First-principles data

Q: What does PET-OMat-S (machine-learned potential) give for BaSrGaGe in Amm2?
A: The K$_0$ is 26 GPa.

Q: What does PBEsol give for Zr$_2$NiAl in Pmm2?
A: The K$_0$ is 110 GPa.